DFT results

| Formula | Space group | Functional | ΔEf [eV atom⁻¹] |
|---|---|---|---|
| Ni₅Pd | P-6m2, no. 187 | SevenNet-l3i5 (machine-learned potential) | 0.05 |